PBEsol on r2SCAN geometries gives Ni impurity in purple plague (AuAl<sub>2</sub>) in Fm-3m (element-rich limits at μ<sub>i</sub> = μ<sub>i</sub>(pure element) or where a vacancy formation energy reaches zero, other compounds neglected) (remark: the same calculation in r2SCAN missed its lab check; this route is in doubt) an activation energy for Al-vacancy-mediated diffusion at equilibrium under Au-rich conditions, referenced to the most stable site of 2.46 eV and a Q (V_Al mechanism, equilibrium, Al-rich, from the most stable site) of 5.18 eV.